Calculated properties

With DFT (r2SCAN), we obtain for ZnAg2Ba8 (space group C2/m) a net spin moment of 0.06 μ_B/atom.